{"compound": "Sr2ScSbO6", "space_group": "P21/c", "system": "at 600 K", "method": "r2SCAN meta-GGA", "cubic-to-harmonic force ratio in percent at classical thermal displacements": 19, "four-phonon share of heat-carrying phonon scattering in per cent": 21, "100 × κC/(κP + κC)": 35}
{"compound": "AgSiF6", "space_group": "P-1, triclinic", "system": "absolute temperature 600 K", "method": "r2SCAN meta-GGA", "cubic-to-harmonic force ratio in percent at classical thermal displacements": 22, "four-phonon share of heat-carrying phonon scattering in per cent": 35, "100 × κC/(κP + κC)": 25}
{"compound": "Sr3Al2WO9", "space_group": "P-3m1, trigonal", "system": "absolute temperature 600 K", "method": "r2SCAN meta-GGA", "cubic-to-harmonic force ratio in percent at classical thermal displacements": 18, "four-phonon share of heat-carrying phonon scattering in per cent": 13, "100 × κC/(κP + κC)": 24}
{"compound": "Sr2Bi2O5", "space_group": "P21/c, monoclinic", "system": "absolute temperature 300 K", "method": "r2SCAN meta-GGA", "cubic-to-harmonic force ratio in percent at classical thermal displacements": 19, "four-phonon share of heat-carrying phonon scattering in per cent": 14, "100 × κC/(κP + κC)": 27}